[ωB97M(2)//PBE0-D3(BJ)] gas-phase reaction AlMe2(nPr) → AlMe2 + nPr (remark: not checked against measurements): enthalpy of bond dissociation at 298 K = 331.7 kJ/mol
[ωB97M(2)//PBE0-D3(BJ)] the gas-phase reaction TeMe(NMe2) → TeMe + NMe2 (remark: not checked against measurements; spin-orbit coupling is treated only roughly): enthalpy of bond dissociation at 298 K = 179.1 kJ/mol
[PBE0-D3(BJ)] the gas-phase reaction Sb(tBu)Cl2 → SbCl2 + tBu: enthalpy of bond dissociation at 298 K = 208.2 kJ/mol, reaction entropy at 298 K and 1 bar = 198 J/(mol K)
[r²SCAN-D4//PBE0-D3(BJ)] the gas-phase reaction AgCl(SMe2) → AgCl + Me2S (remark: not checked against measurements): enthalpy of bond dissociation at 298 K = 143.5 kJ/mol
[PBE0-D3(BJ)] gas-phase reaction SeHF → SeH + F: enthalpy of bond dissociation at 298 K = 315.4 kJ/mol, reaction entropy at 298 K and 1 bar = 111 J/(mol K)
[CCSD(T)//PBE0-D3(BJ)] gas-phase reaction Zr(NMe2)4(NCMe) → Zr(NMe2)4 + MeCN, NCMe: acetonitrile (remark: not checked against measurements): enthalpy of bond dissociation at 298 K = 29.0 kJ/mol
[ωB97M(2)//PBE0-D3(BJ)] gas-phase reaction AlF3(NH3) → AlF3 + NH3 (remark: this method missed its lab check): enthalpy of bond dissociation at 298 K = 163.8 kJ/mol
[PBE0-D3(BJ)] the gas-phase reaction AsCl2(OEt) → AsCl2 + OEt (remark: not checked against measurements): enthalpy of bond dissociation at 298 K = 292.3 kJ/mol, reaction entropy at 298 K and 1 bar = 190 J/(mol K)
[CCSD(T)//PBE0-D3(BJ)] gas-phase reaction TaF4Cl → TaF4 + Cl: enthalpy of bond dissociation at 298 K = 411.9 kJ/mol
[r²SCAN-D4//PBE0-D3(BJ)] gas-phase reaction ZnCl2(py) → ZnCl2 + pyridine, py: pyridine (remark: not checked against measurements): enthalpy of bond dissociation at 298 K = 108.6 kJ/mol
[r²SCAN-D4//PBE0-D3(BJ)] gas-phase reaction Zr(NMe2)3(dmae) → Zr(NMe2)3 + dmae, dmae: 2-dimethylaminoethoxo (remark: not checked against measurements): enthalpy of bond dissociation at 298 K = 465.1 kJ/mol
[r²SCAN-D4//PBE0-D3(BJ)] the gas-phase reaction AsMe2(SMe) → AsMe2 + SMe (remark: not checked against measurements): enthalpy of bond dissociation at 298 K = 244.8 kJ/mol
[ωB97M(2)//PBE0-D3(BJ)] the gas-phase reaction SnF4(py) → SnF4 + pyridine, py: pyridine (remark: not checked against measurements): enthalpy of bond dissociation at 298 K = 125.1 kJ/mol
[PBE0-D3(BJ)] the gas-phase reaction ZrF4(NCMe) → ZrF4 + MeCN, NCMe: acetonitrile (remark: not checked against measurements): enthalpy of bond dissociation at 298 K = 67.6 kJ/mol, reaction entropy at 298 K and 1 bar = 126 J/(mol K)
[CCSD(T)//PBE0-D3(BJ)] gas-phase reaction BeCl2 → BeCl + Cl (remark: not checked against measurements): enthalpy of bond dissociation at 298 K = 536.6 kJ/mol
[r²SCAN-D4//PBE0-D3(BJ)] gas-phase reaction SiH3(SiCl3) → SiH3 + SiCl3: enthalpy of bond dissociation at 298 K = 296.7 kJ/mol
[PBE0-D3(BJ)] gas-phase reaction PCl5 → PCl4 + Cl: enthalpy of bond dissociation at 298 K = 226.0 kJ/mol, reaction entropy at 298 K and 1 bar = 163 J/(mol K)
[r²SCAN-D4//PBE0-D3(BJ)] gas-phase reaction AgCl(OH2) → AgCl + H2O (remark: not checked against measurements): enthalpy of bond dissociation at 298 K = 82.6 kJ/mol
[ωB97M(2)//PBE0-D3(BJ)] gas-phase reaction ZrCl4(C2H4) → ZrCl4 + C2H4 (remark: not checked against measurements): enthalpy of bond dissociation at 298 K = 19.4 kJ/mol
[CCSD(T)//PBE0-D3(BJ)] gas-phase reaction ZrF(OH)3 → Zr(OH)3 + F (remark: not checked against measurements): enthalpy of bond dissociation at 298 K = 642.5 kJ/mol
[CCSD(T)//PBE0-D3(BJ)] gas-phase reaction SiH3(iPr) → SiH3 + iPr: enthalpy of bond dissociation at 298 K = 338.8 kJ/mol
[ωB97M(2)//PBE0-D3(BJ)] the gas-phase reaction TeBr2 → TeBr + Br (remark: spin-orbit coupling is treated only roughly): enthalpy of bond dissociation at 298 K = 199.8 kJ/mol
[PBE0-D3(BJ)] gas-phase reaction Ga(iBu)3 → Ga(iBu)2 + iBu (remark: not checked against measurements): enthalpy of bond dissociation at 298 K = 290.8 kJ/mol, reaction entropy at 298 K and 1 bar = 222 J/(mol K)
[PBE0-D3(BJ)] gas-phase reaction MoCp(CO)2(NO) → Mo(CO)2(NO) + Cp (remark: not checked against measurements): enthalpy of bond dissociation at 298 K = 484.1 kJ/mol, reaction entropy at 298 K and 1 bar = 214 J/(mol K)